{"formula": "InxAl1−xAs (x = 0.6875)–InxAl1−xSb (x = 0.4375) heterointerface, (110) orientation, at the in-plane lattice constant of GaSb", "xc": "HSE06+SOC", "conduction band discontinuity ΔE_c (positive if higher in In0.4375Al0.5625Sb) [eV]": 0.886, "valence band discontinuity ΔE_v (positive if higher in In0.6875Al0.3125As) [eV]": -0.647, "calculated band gap of In0.6875Al0.3125As [eV]": 0.580, "calculated band gap of In0.4375Al0.5625Sb [eV]": 0.819}
{"formula": "Er3Si5 on CdSe(0001)", "xc": "r2SCAN", "γ_int [J/m2]": -1.14}
{"formula": "Fm-3m SrF2(111) on P42/mmc PtS(100)", "xc": "r²SCAN+rVV10", "work of interfacial separation [J/m2]": 0.588, "minimum interfacial distance [angstrom]": 2.15, "potential step due to the interface dipole [eV]": -1.10}
{"formula": "IrAl3", "sg": "P6_3/mmc", "xc": "r2SCAN", "mass per unit volume [g/cm^3]": 7.42, "signed distance to the hull of all other phases (positive above) [meV atom⁻¹]": -15, "cohesive energy [eV atom⁻¹]": 5.22, "density of states at the Fermi energy [per eV per atom]": 0.22}
{"formula": "hexagonal Ru(0001)/tetragonal SnO2(100) stack, fit 3", "xc": "r²SCAN+rVV10", "remark": "this method failed a lab check: work of separation", "work of interfacial separation [J/m2]": 2.28}
{"formula": "PtTeSe on PdS2", "xc": "r²SCAN+rVV10", "binding energy per unit area [meV/Å²]": 16.4, "vertical distance between the layers [angstrom]": 3.19, "interface dipole barrier [eV]": 0.152}
{"formula": "rhombohedral LaAlO3(0001)/hexagonal GaN(10-10) stack, fit 2", "xc": "r²SCAN+rVV10", "work of interfacial separation [J/m2]": 1.65, "minimum interfacial distance [angstrom]": 1.88, "potential step due to the interface dipole [eV]": -1.38}
{"formula": "P4/nmm BaHBr(001) on Fd-3m Si(100), fit 2", "xc": "r²SCAN+rVV10 with HSE06 band edges", "valence band discontinuity ΔE_v (positive if higher in BaHBr) [eV]": -1.84, "conduction band discontinuity ΔE_c (positive if higher in BaHBr) [eV]": 1.13}
{"formula": "TiTaB3", "sg": "Cmcm", "xc": "r2SCAN", "mass per unit volume [g/cm^3]": 9.02, "signed distance to the hull of all other phases (positive above) [meV atom⁻¹]": 16, "cohesive energy [eV atom⁻¹]": 7.25, "density of states at the Fermi energy [per eV per atom]": 0.15}
{"formula": "orthorhombic InBr(111) on top of orthorhombic CsS(011)", "xc": "r²SCAN+rVV10 with HSE06 band edges", "valence band discontinuity ΔE_v (positive if higher in InBr) [eV]": 0.231, "conduction band discontinuity ΔE_c (positive if higher in InBr) [eV]": -1.17}
{"formula": "amorphous Al0.6Si0.4O1.03N0.44 on 4H-SiC", "xc": "dielectric-dependent PBE0", "remark": "a learned potential made the glass", "calculated insulator bandgap E_g [eV]": 6.30}
{"formula": "Ni(111)/LiTaO3(10−10) interface", "xc": "r²SCAN+rVV10", "remark": "this method failed a lab check: a work of adhesion's change between two substrates", "work of separation (WoS) [J/m2]": 1.36, "interfacial work of adhesion (bounded above by 2γ of the metal) [J/m2]": 1.36, "wetting angle θ [degrees]": 117}
{"formula": "dinickel orthosilicate spinel", "xc": "r2SCAN", "mass per unit volume [g/cm^3]": 5.35, "signed distance to the hull of all other phases (positive above) [meV atom⁻¹]": 3, "cohesive energy [eV atom⁻¹]": 5.56, "experimental value": "density 5.348 g/cm³ (γ (spinel), 296 K, X-ray diffraction)"}
{"formula": "cubic CaO(100)/tetragonal PtS(101) stack", "xc": "r²SCAN+rVV10", "work of interfacial separation [J/m2]": 1.04, "minimum interfacial distance [angstrom]": 2.24, "potential step due to the interface dipole [eV]": -2.21}
{"formula": "β-(AlxGa1−x)2O3 (x = 0.125)–β-(AlxGa1−x)2O3 (x = 0.75) heterointerface, (010) orientation, at the in-plane lattice constant of β-AlGaO3", "xc": "a dielectric-dependent hybrid+SOC", "conduction band discontinuity ΔE_c (positive if higher in β-Al1.5Ga0.5O3) [eV]": 1.28, "calculated band gap of β-Al0.25Ga1.75O3 [eV]": 5.47, "calculated band gap of β-Al1.5Ga0.5O3 [eV]": 6.93}
{"formula": "Y2Zr2Cu2O", "sg": "I4/mmm", "xc": "r2SCAN", "mass per unit volume [g/cm^3]": 6.18, "signed distance to the hull of all other phases (positive above) [meV atom⁻¹]": 29, "cohesive energy [eV atom⁻¹]": 5.34, "density of states at the Fermi energy [per eV per atom]": 0.18}
{"formula": "LaGaO3–SrTiO3 heterointerface, (001) orientation, at the in-plane lattice constant of SrTiO3", "xc": "a dielectric-dependent hybrid+SOC", "remark": "this method failed a lab check: barrier for electrons", "conduction band discontinuity ΔE_c (positive if higher in SrTiO3) [eV]": -2.01}
{"formula": "cubic ZnS(110) on top of monoclinic HfSe3(001), fit 2", "xc": "r²SCAN+rVV10 with HSE06 band edges", "valence band discontinuity ΔE_v (positive if higher in ZnS) [eV]": -1.03, "conduction band discontinuity ΔE_c (positive if higher in ZnS) [eV]": 1.54}
{"formula": "monoclinic HfO2(11-1) on top of tetragonal Sr3SiO5(101)", "xc": "r²SCAN+rVV10 with HSE06 band edges", "valence band discontinuity ΔE_v (positive if higher in HfO2) [eV]": -0.231, "conduction band discontinuity ΔE_c (positive if higher in HfO2) [eV]": -0.177}
{"formula": "hexagonal Zr(10-10)/rock-salt MgO(100) contact, fit 2", "xc": "r²SCAN+rVV10 with HSE06 band edges", "remark": "this method failed a lab check: a barrier's change between two metals on one substrate", "Schottky barrier to the conduction band [eV]": 1.95, "Schottky barrier to the valence band [eV]": 4.75}
{"formula": "cubic NbC(100)/cubic SrO(100) stack", "xc": "r²SCAN+rVV10", "remark": "this method failed a lab check: work of separation", "work of interfacial separation [J/m2]": 0.756}
{"formula": "monoclinic MoO2(10-1)/orthorhombic SnS(100) stack", "xc": "r²SCAN+rVV10", "remark": "this method failed a lab check: work of separation", "work of interfacial separation [J/m2]": 0.330}
{"formula": "a-AlSmO3/GaN", "xc": "dielectric-dependent PBE0", "remark": "a learned potential made the glass; 4f levels left out", "calculated insulator bandgap E_g [eV]": 6.23}
{"formula": "MgZr3N", "sg": "P3m1", "xc": "r2SCAN", "remark": "the crystal is unstable", "energy released on reaction with solid magnesium [eV per Mg atom]": 0.01}
{"formula": "Fm-3m KF(100) on F-43m ZnS(110), fit 2", "xc": "r²SCAN+rVV10 with HSE06 band edges", "valence band discontinuity ΔE_v (positive if higher in KF) [eV]": -3.17, "conduction band discontinuity ΔE_c (positive if higher in KF) [eV]": 1.83}
{"formula": "Pmmn Cu3Al(001) on Fm-3m LiCl(100)", "xc": "r²SCAN+rVV10 with HSE06 band edges", "remark": "this method failed a lab check: a barrier's change between two metals on one substrate", "Schottky barrier to the conduction band [eV]": 4.15, "Schottky barrier to the valence band [eV]": 3.74}
{"formula": "cubic InP(110) on top of tetragonal CdGeAs2(110)", "xc": "r²SCAN+rVV10 with HSE06 band edges", "valence band discontinuity ΔE_v (positive if higher in InP) [eV]": -0.480, "conduction band discontinuity ΔE_c (positive if higher in InP) [eV]": 0.448}
{"formula": "rutile RuO2(101)/hexagonal WB2(0001) stack", "xc": "r²SCAN+rVV10", "work of interfacial separation [J/m2]": 4.85, "minimum interfacial distance [angstrom]": 1.97, "contact potential V_c [eV]": 0.418}
{"formula": "trigonal SiO2(01-11) on top of orthorhombic Si2CN4(100)", "xc": "r²SCAN+rVV10 with HSE06 band edges", "valence band discontinuity ΔE_v (positive if higher in SiO2) [eV]": -1.99, "conduction band discontinuity ΔE_c (positive if higher in SiO2) [eV]": 0.105}
{"formula": "Fm-3m RbBr(100) on I4/mmm Sr4As2O(001)", "xc": "r²SCAN+rVV10", "work of interfacial separation [J/m2]": 0.634, "minimum interfacial distance [angstrom]": 3.11, "potential step due to the interface dipole [eV]": -0.750}
{"formula": "V4N", "sg": "P3121", "xc": "r2SCAN", "total magnetic moment per atom [μB/atom]": 0.00}
{"formula": "Ti3InB4", "sg": "P-6m2", "xc": "BEEF-vdW", "mass per unit volume [g/cm^3]": 5.52, "signed distance to the hull of all other phases (positive above) [meV atom⁻¹]": 7, "density of states at the Fermi energy [per eV per atom]": 0.29}